{"formula": "A-type La2O3", "case": "Co-for-La substitution (Co(La)), charge -1, spin 3/2, about C3v symmetry", "xc": "PBEsol on HSE06 geometries", "integrated spin density summed over all Co sites [electrons]": 2.51, "integrated spin density summed over all La sites [electrons]": 0.04, "integrated spin density summed over all O sites [electrons]": 0.45}
{"formula": "Si-I", "case": "Zn-Co pair (Zn(Si)–Co(i)), charge -1, spin 1, about C3v symmetry", "xc": "PBEsol on HSE06 geometries", "integrated spin density summed over all Co sites [electrons]": 1.24, "integrated spin density summed over all Si sites [electrons]": 0.65, "integrated spin density summed over all Zn sites [electrons]": 0.12}
{"formula": "zinc-blende SiGe", "case": "Co at an interstitial site (Co(i)), an ordered alloy, charge 0, spin 3/2, about Td symmetry", "xc": "HSE06 hybrid DFT", "integrated spin density summed over all Co sites [electrons]": 1.96, "integrated spin density summed over all Ge sites [electrons]": 0.27, "integrated spin density summed over all Si sites [electrons]": 0.77}
{"formula": "alpha-Ge", "case": "substitutional Co atom (Co(Ge)), at the measured lattice, charge -2, spin 3/2, about Td symmetry", "xc": "DD-PBE0 on HSE06 geometries", "integrated spin density summed over all Co sites [electrons]": 2.00, "integrated spin density summed over all Ge sites [electrons]": 1.00}